{"formula": "TlDyS2", "sg": "No. 166", "case": "start: r²SCAN", "xc": "GW (G0W0@r²SCAN)", "remark": "4f levels left out", "theoretical band gap [eV]": 2.56}
{"formula": "SrBeI4", "sg": "No. 14", "xc": "r²SCAN+rVV10", "cell volume per atom [A^3/atom]": 36.6}